PET-OMat-S (machine-learned potential) gives Mg2RuFeO6 (R3) (ordered R3 structure with 54% unlike-atom pairs) an E_rel (reference: R3 ordering, 100% unlike pairs) of -4.704 meV atom⁻¹.